{"formula": "anti-Ruddlesden-Popper Sr4Sb2O", "sg": "I4/mmm", "xc": "RPBE", "hole effective mass (harmonic mean over directions) [mₑ]": 0.278, "VRH shear modulus G [GPa]": 27.22, "isotropic Young's modulus in the Voigt–Reuss–Hill (VRH) scheme [GPa]": 66.68, "C11 [GPa]": 82.01, "C12 [GPa]": 20.57}
{"formula": "ZrGe₂Si₃N₈", "sg": "C2, #5", "xc": "GGA-PBEsol", "remark": "doubtful", "hole effective mass (harmonic mean over directions) [mₑ]": 1.776}